First-principles data

RPBE at r²SCAN's lattice predicts that a Naᵢ center in Si (q = +1, point group T_d) (remark: may depend on the cell's size and k-points) has a mean Na–Si distance (defect Na to 4 Si neighbours) of 2.515 Å.